DFT results

fcc samarium metal(331) surface by r2SCAN meta-GGA → specific surface energy 1.02 J/m^2